compound	space group	functional	shear modulus [GPa]	Young modulus [GPa]
tetragonal CdZn4O5	I-4m2	DFT (r2SCAN)	33	91
Sm3AuO6	P-1	DFT (r2SCAN)	60	157
orthorhombic Ba3CrO6	Cmc2_1	DFT (r2SCAN)	16	41
Cu16In7VO32	C2	DFT (r2SCAN)	60	159
trigonal ZrNb2Fe9	P3m1	DFT (r2SCAN)	87	220
orthorhombic Mg4TiN4	Cmcm	r²SCAN+rVV10	60	158
rhombohedral Mn4Fe3Al	R-3m	DFT (r2SCAN)	43	108
monoclinic AlCl3 (aluminum chloride)	C2/m	r²SCAN+rVV10	14	36
orthorhombic TaRuP	Pnma	DFT (r2SCAN)	126	330
orthorhombic MoRu2	Cmcm	DFT (r2SCAN)	149	385
triclinic FeSc8V7O32	P1	DFT (r2SCAN)	50	136
monoclinic NaCaSiO3(OH)	P2_1	DFT (r2SCAN)	48	122
rhombohedral CoCu3	R-3m	DFT (r2SCAN)	66	175
B8 magnesium telluride	-	r²SCAN+rVV10	25	66
orthorhombic Sc3OsC4	Immm	DFT (PBEsol)	128	318
tetragonal HfNb4C4	I4/m	DFT (r2SCAN)	148	368